formula  symmetry  functional  remark  energy relative to the P6/mmm ordering with 67% unlike pairs [meV atom⁻¹]
hexagonal MgLu<sub>2</sub>B<sub>6</sub> (magnesium lutetium boride)  P6<sub>3</sub>/mmc  WC  doubtful: it includes the strain energy of another functional's geometry  20.53